First-principles data

Formula & Space group & Case & Theory & Result \\
\hline
CaCuMg$_{30}$O$_{32}$ & P4/mmm, #123 & - & r2SCAN+U & maximum zone-center phonon frequency without the nonanalytic correction 649 1/cm; fraction of the total IR intensity in the strongest line 47 %; integrated intensity of the strongest infrared band 17955 km/mol per formula unit; summed intensity of all IR-active modes per unit volume 63.60 km/mol per Å³; position of the strongest IR band 379 1/cm \\
Cd$_{4}$Te$_{2}$SeS & I-42m, #121 & - & G0W0@r2SCAN (with r2SCAN's spin-orbit coupling added) & computed smallest direct gap from G0W0 with spin-orbit coupling 1.40 eV; lowest direct bandgap relative to the fundamental bandgap (one-shot GW with spin-orbit interaction) 0.00 eV \\
α-magnesium pyrovanadate & - & - & HSE06 & lattice thermal conductivity (LTC) along the highest-LTC direction, HSE06-BTE, 300 K 6.44 W m-1 K-1 \\
ThTiO$_{4}$ & I4$_{1}$/a, #88 & element: O & HSE06, with a core hole & maximum O 1s XPS binding-energy difference ΔBE between sites (HSE06) 0.00 eV \\